Simulation summary

GaNaOSe in R3m was studied in the Bethe-Salpeter equation (on r2SCAN's bands), where its energy separation from S$_{1}$ to the first bright excitonic state equals 0.000 meV and its offset above S$_{1}$ of the lowest singlet exciton that is not optically dark equals 0.000 meV.